At the HISS level, V_O near the a-Al2O3/1L-WSe2 interface (4.8 Å from interface 1 in a-Al2O3, coordinated by 3 Al) (remark: one site in one model; shallow levels aren't counted; includes a wider rearrangement of the stack; a lower structure may be missing) shows an equilibrium charge state at E_F = E_VBM of monolayer WSe2 of 2 e and a q_stable (E_F = E_CBM of monolayer WSe2) of 0.00 e.
At the HSE06+D3(BJ) level, interstitial H near the interface of amorphous HfO2 on monolayer WSe2 (5.3 Å into the amorphous HfO2 from interface 1, bonded to 1 O at charge +1, bonded to 3 Hf at charge -1) (remark: one site in one model; shallow levels aren't counted; its depth differs with its charge) shows an equilibrium charge state at E_F = E_VBM of monolayer WSe2 of 1 e and a q_stable (E_F = E_CBM of monolayer WSe2) of -1 e.